First-principles data

KAuCdS$_{2}$ (010) surface in P2/c, 10.7 Å thick film by hybrid DFT (HSE06) → computed band gap 3.11 eV
MgInBi in F-43m, (110) surface, 7.4 Å film by HSEsol → computed band gap 0.00 eV
La$_{4}$H$_{8}$Br$_{3}$Cl in Pm by rev-vdW-DF2 → volume 18.2 Å³/atom
RuIr4 in I4/m, (110) surface, 4.3 Å film by hybrid DFT (HSE06) → work function 5.00 eV
Ga3SeS2, Cd substituting for Ga (site 4 of 6) in a sheet, 1 in 18 by DFT (r2SCAN) → ionization potential 6.05 eV
Fe$_{2}$Pt$_{9}$Zn in P4/mmm, neutral platinum on the zinc site, 48-site supercell by r2SCAN+rVV10 (remark: doubtful) → net spin moment of the cell 38.24 μB
Cu$_{3}$SbTe$_{4}$ in I-42m, zinc on the copper site (site 2 of 2), substitution level 1/12 by DFT (r2SCAN) → density of states within about 0.4 eV of the Fermi level 0.359 states/eV per atom
Mg$_{4}$ZnSTe$_{2}$Se$_{2}$ in P1 by SevenNet-l3i5 (machine-learned potential) → transverse speed of sound in a polycrystal 2.105 km/s, elastic Debye temperature 231.1 K
Y$_{3}$ScC$_{2}$Se$_{2}$ in P3m1 by hybrid DFT (HSE06) → formation energy -1.36 eV/atom
Nb$_{2}$W (001) surface in I4/mmm, 9.7 Å thick film by DFT (PBEsol) → work function 3.92 eV
Li$_{3}$RhH$_{4}$ in Cmcm by DFT (r2SCAN) → computed widest gap near the Fermi level 0.566 eV, computed gap between filled and empty levels 0.566 eV
Cu$_{2}$HfSe$_{3}$ (110) surface in C2/m, 11.2 Å thick film by DFT (r2SCAN) → surface energy 0.56 J/m2
Ti5Te4 in I4/m by DFT (PBEsol) → density of states within about 0.4 eV of the Fermi level 0.824 states/eV per atom
SrCa$_{2}$Ga (110) surface in P4/mmm, 5.3 Å thick film by DFT (PBEsol) → surface energy 0.52 J/m2
Hf6Al2N in Fm-3m, (111) surface, 15.0 Å film by DFT (PBEsol) → surface energy 2.03 J/m2
ScInAl, slab cut parallel to the (11-20) plane, thickness ~14 Å, Mg replacing the outermost Al atoms by HISS → computed band gap 0.00 eV